Simulation summary

ZnPd2Zr (P6_3/mmc); r2SCAN+rVV10; formation energy -0.68 eV/atom
Sn2TeMoS8 (P3m1); WC (remark: doubtful: it includes the strain energy of another functional's geometry); formation energy -0.16 eV/atom
AlGa7Te8 (P3m1); HSE06+D3(BJ); formation energy -0.40 eV/atom
Ca2PdO4 (Cmmm); r2SCAN+D3(BJ)-ATM; formation energy -2.16 eV/atom
Ta3NbAsBi3 (Cm); r2SCAN+SOC (remark: doubtful: it includes the strain energy of another functional's geometry); formation energy 0.22 eV/atom
ZnSrBaB2O6 (Cm); MACE-MPA-0 (machine-learned potential); formation energy -2.64 eV/atom
Zn6TiZrY4 (C2/m); DFT-HSE06; formation energy -0.31 eV/atom
NiFeNbSi2 (I-4m2); optPBE-vdW; formation energy -0.42 eV/atom
Pb2Cs2Cl5Br (Amm2); AM05; formation energy -1.46 eV/atom
Al2Pt4TiY (P-6m2); DFT (LDA) (remark: doubtful: it includes the strain energy of another functional's geometry); formation energy -1.06 eV/atom
AlGaNAs (P3m1); DFT-HSE06; formation energy -0.41 eV/atom
Ag3Co2Ti3 (P-62m); r2SCAN+rVV10; formation energy -0.09 eV/atom
PdNi5Ti2 (C222); DFT (LDA); formation energy -0.48 eV/atom
TiHfNS (P6_3mc); rev-vdW-DF2; formation energy -1.81 eV/atom
BiCu2In (Pmmn); r2SCAN+SOC (remark: doubtful: it includes the strain energy of another functional's geometry); formation energy 0.08 eV/atom
HfNbMoN3 (P312); optB86b-vdW; formation energy -1.17 eV/atom
Mo2BSi (P6_3/mmc); DFT-r2SCAN; formation energy -0.32 eV/atom
Cd2SeTe (P3m1); r2SCAN+D3(BJ); formation energy -0.60 eV/atom
Ni2HfSi2 (I4/mmm); DFT (LDA) (remark: doubtful: it includes the strain energy of another functional's geometry); formation energy -0.83 eV/atom
InIr2Zr (I4/mmm); r2SCAN+SOC; formation energy -0.71 eV/atom
Nb3CN2 (P-62m); RPA@r2SCAN; formation energy -0.92 eV/atom
Co2LuB2 (Fddd); WC (remark: doubtful: it includes the strain energy of another functional's geometry); formation energy -0.55 eV/atom
Ag2ZnGeS2Se2 (Fmm2); DFT-HSE06; formation energy -0.43 eV/atom
NiRhCa (Imma); PET-OMat-S (machine-learned potential); formation energy -0.34 eV/atom
Hf4C2AsSe (P-6m2); DFT-HSE06 (remark: doubtful: it includes the strain energy of another functional's geometry); formation energy -1.21 eV/atom
TlAlS2 (I4/mcm); DFT-r2SCAN; formation energy -1.00 eV/atom
MgBePb2P4 (I-4); DFT-PBEsol; formation energy -0.03 eV/atom
CdCu2SiS4 (Pmn2_1); PET-OMat-S (machine-learned potential); formation energy -0.52 eV/atom
MnCrV4 (P4/mmm); RPA@r2SCAN; formation energy -0.14 eV/atom
RhMoNb2 (Fm-3m); DFT-PBEsol; formation energy -0.21 eV/atom
SnZnBeSiAs4 (I-4); DFT-r2SCAN; formation energy -0.25 eV/atom
La2Mn4Al3GaC2 (I4mm); DFT-r2SCAN; formation energy -0.32 eV/atom